Simulation summary

a freestanding (010)-oriented Hf0.5Zr0.5O2 thin film 6 cation layers thick, cut from the ferroelectric orthorhombic Pca2_1 phase (slab with 2 additional O per side in a 27 Å² cell forming surface peroxide, c as the polar axis, Hf planes alternating with Zr planes) was studied in HSE06 on r2SCAN+rVV10 geometries (remark: this method missed its lab check; the k-mesh can miss a band edge), where its IE from the bulk valence band edge (two-face mean) equals 10.32 eV.
Within DD-PBE0, an O vacancy holding two H in amorphous In-Ga-Zn oxide (In:Ga:Zn = 5:1:3) (Fermi level at the conduction band minimum, against ½O2 and ½H2) (remark: a learned potential made the glass; not checked against measurements) is found to have a standard deviation of the defect formation energy across sites (q = +2) of 0.33 eV and a standard deviation of the defect formation energy across sites (q = 0) of 0.59 eV.
Within ωB97M-V//ωB97X-D3(BJ), the gas-phase dissociation PH2(NEt2)⁺ → PH(NEt2) + H⁺ (remark: not checked against measurements) is found to have an energy change on dissociation at 0 K of 8.93 eV.
tetragonal Ir2CaGe2 (I4/mmm) (at the r2SCAN equilibrium geometry) was studied in HSE06 + Boltzmann transport with a constant mean free path (remark: the same calculation in r2SCAN missed its lab check), where its apparent Hall density at T = 295 K based on the magnitude of the average R_H equals 13.3 ×10²² cm⁻³ and its Hall-effect mobility at 295 K per nm of carrier mean free path equals 0.246 cm²/Vs.